First-principles data

| Formula | Symmetry | Case | Functional | Result |
|---|---|---|---|---|
| Ir (iridium) | Fd-3m | - | WC | density of states within about 0.2 eV of the Fermi level 1.748 states/eV per atom |
| tantalum vanadium selenide TaVSe5 | I4mm | at 3 GPa | TPSS | density of states within about 0.2 eV of the Fermi level 0.591 states/eV per atom; spin polarisation near the Fermi level 20.17 %; largest spin moment on one atom 0.481 μB |
| SnHgSeTe | Pmm2 | +1.5% uniaxial strain along [010] | LDA (VWN) | density of states within about 0.2 eV of the Fermi level 0.215 states/eV per atom; mean Fermi velocity 6.486 10⁵ m/s |
| hafnium niobium tantalum silicide HfNbTa2Si2 | Amm2 | at 6 GPa | DFT (r2SCAN) | density of states within about 0.2 eV of the Fermi level 0.625 states/eV per atom |